cubic SrCaRuH6 [F-43m, no. 216] by HSE06 hybrid DFT -> Hill-averaged shear modulus GH 38.18 GPa, E_Hill 93.41 GPa, mixing enthalpy with respect to Fm-3m Sr2RuH6 and Fm-3m Ca2RuH6 11.10 meV atom⁻¹, ν_VRH 0.223, isotropic aggregate VP 5.272 km/s, aggregate shear-wave velocity VS 3.147 km/s